tetragonal (P42/nmc) ZrO2 with Si on 6.25% of the cation sites, with the dopants filling adjacent cation planes in turn, normal to the polar phase's c axis, stress-free, Zr30Si2O64 cell; DFT (PBEsol) (remark: not checked against measurements); mean optical dielectric constant 5.47
monoclinic (P21/c) HfO2 with Si on 18.8% of the cation sites, stress-free, one quasi-random Hf26Si6O64 cell; DFT-LDA (remark: not checked against measurements); mean optical dielectric constant 4.77
tetragonal HfO2:Ce (P42/nmc, Ce at 25% of cations), stress-free, one quasi-random Hf24Ce8O64 cell; DFT (PBEsol) (remark: not checked against measurements; the tetragonal cell is distorted, and is tetragonal only on average; the cell is held, and may deform if free); mean optical dielectric constant 5.89
polar orthorhombic HfO2 (space group 29) with cation-site Dy at 12.5% and compensating O vacancies on 3.12% of the O sublattice, stress-free, one quasi-random Hf28Dy4O62 cell; DFT-LDA (remark: not checked against measurements); mean optical dielectric constant 5.02